Q: What does DFT-r2SCAN give for the Zr-Ta compound Zr5Ta in Cm?
A: The number of electrons in occupied 4d states per Zr atom is 3.1, the Zr 4d-band center vs. E_F (occupied states) is -1.37 eV, the number of electrons in occupied 5d states per Ta atom is 4.0 and the Ta 5d-band center vs. E_F (occupied states) is -1.39 eV.

Task: estimate the DFT-HSE06 result for lithium aluminum niobium oxide (Li4AlNbO6) in C2.
Answer: calculated bandgap 5.36 eV